DFT results

## ZnAlNO (Pca21)
LDA+U results
directional harmonic mean hole mass ⟨1/mh*⟩⁻¹: 0.791 m₀

## rhombohedral CsRbI2Cl12 (R-3m)
SCAN results
directional harmonic mean hole mass ⟨1/mh*⟩⁻¹: 1.214 m₀
energy of mixing ΔE_mix (reference states: CsICl6 and RbICl6, both in space group R-3m): -0.544 meV/atom

## Li3AgCd2Ge2Se6Te2 (P1)
r²SCAN results
remark: doubtful
directional harmonic mean hole mass ⟨1/mh*⟩⁻¹: 0.485 m₀

## monoclinic Cu2HfSe3 (P2_1/m), isolated sheet, 2-layer
r2SCAN+D3(BJ)-ATM results
directional harmonic mean hole mass ⟨1/mh*⟩⁻¹: 0.573 m₀

## tetragonal Ac4Ag4O4SeS3 (I4mm)
TASK results
directional harmonic mean hole mass ⟨1/mh*⟩⁻¹: 0.669 m₀

## rhombohedral CuGaSi2O6 (R3)
r²SCAN results
remark: doubtful
directional harmonic mean hole mass ⟨1/mh*⟩⁻¹: 4.590 m₀

## Na2CdTiO4 (I-4)
PBEsol results
directional harmonic mean hole mass ⟨1/mh*⟩⁻¹: 2.743 m₀
Hill shear modulus: 21.19 GPa
VRH Young's modulus: 57.32 GPa
elastic constant C11: 89.24 GPa
elastic constant C12: 49.35 GPa

## monoclinic Sc2In2AlGa2N7 (Cm)
PBEsol results
remark: doubtful
directional harmonic mean hole mass ⟨1/mh*⟩⁻¹: 0.905 m₀

## BaSn2O3 (Cmcm)
SCAN results
directional harmonic mean hole mass ⟨1/mh*⟩⁻¹: 0.341 m₀

## rhombohedral Sr3Ta2O8 (R-3m)
LDA results
remark: doubtful
directional harmonic mean hole mass ⟨1/mh*⟩⁻¹: 2.128 m₀

## SnGeS2Se2 (Cm), sheet, 1 layer
TM results
directional harmonic mean hole mass ⟨1/mh*⟩⁻¹: 0.507 m₀

## trigonal LiZr2N3 (P-3m1)
PBEsol results
remark: doubtful: it relaxed to a cell whose proportions differ from the given one's by over 8%
directional harmonic mean hole mass ⟨1/mh*⟩⁻¹: 0.765 m₀

## monoclinic InGa3TeSe3 (Cm), isolated sheet, number of layers: 1
r2SCAN+D4 results
directional harmonic mean hole mass ⟨1/mh*⟩⁻¹: 0.245 m₀

## trigonal Na2ThAs2 (P-3m1)
PBEsol results
remark: doubtful
directional harmonic mean hole mass ⟨1/mh*⟩⁻¹: 0.934 m₀

## rhombohedral NaLi2Rh3S6 (R-3)
AM05 results
directional harmonic mean hole mass ⟨1/mh*⟩⁻¹: 1.260 m₀
Hill shear modulus: 38.63 GPa
VRH Young's modulus: 98.58 GPa
highest Gamma-point phonon wavenumber of the calculated cell: 366.4 cm⁻¹
energy of mixing ΔE_mix (reference states: LiRhS2 and NaRhS2, both in space group P-3m1): 14.62 meV/atom
Poisson's ratio (Hill): 0.276

## monoclinic Rb2BaSn2Se4 (C2/m)
PBEsol results
remark: doubtful
directional harmonic mean hole mass ⟨1/mh*⟩⁻¹: 0.627 m₀

## monoclinic Mo3TeSSe4 (Cm)
GFN1-xTB (tight binding) results
remark: doubtful: it relaxed to a cell whose proportions differ from the given one's by over 8%
directional harmonic mean hole mass ⟨1/mh*⟩⁻¹: 1.029 m₀
Hill shear modulus: 36.67 GPa
VRH Young's modulus: 90.20 GPa
highest Gamma-point phonon wavenumber of the calculated cell: 338.4 cm⁻¹
Poisson's ratio (Hill): 0.230

## orthorhombic KRb3Cd2Cl4Br4 (Amm2)
r²SCAN results
remark: doubtful
directional harmonic mean hole mass ⟨1/mh*⟩⁻¹: 1.874 m₀

## Cd4AsSe2I (I-42m)
HSE06 results
remark: doubtful
directional harmonic mean hole mass ⟨1/mh*⟩⁻¹: 0.272 m₀

## In2GaAlO6 (R-3)
PBEsol results
directional harmonic mean hole mass ⟨1/mh*⟩⁻¹: 1.410 m₀
Hill shear modulus: 86.76 GPa
VRH Young's modulus: 220.1 GPa
elastic constant C11: 349.6 GPa
elastic constant C12: 155.9 GPa
elastic constant C13: 69.92 GPa

## monoclinic Al2TaNbO8 (P2)
PBEsol results
directional harmonic mean hole mass ⟨1/mh*⟩⁻¹: 1.549 m₀
Hill shear modulus: 99.11 GPa
VRH Young's modulus: 257.9 GPa
highest Gamma-point phonon wavenumber of the calculated cell: 838.9 cm⁻¹
median photon energy hν for optical transitions: 8.064 eV
Poisson's ratio (Hill): 0.301

## rhombohedral ordered Ba0.5Sr0.5Cl2 (R-3m)
r²SCAN results
directional harmonic mean hole mass ⟨1/mh*⟩⁻¹: 1.285 m₀

## monoclinic AgCrP2S6 (P2/c)
HSE06 results
remark: not the ground state
directional harmonic mean hole mass ⟨1/mh*⟩⁻¹: 1.660 m₀
maximum spin magnetic moment on a single atom: 2.977 μ_B

## VNICl3 (P-1), sheet, 1 layer
rev-vdW-DF2 results
directional harmonic mean hole mass ⟨1/mh*⟩⁻¹: 1.590 m₀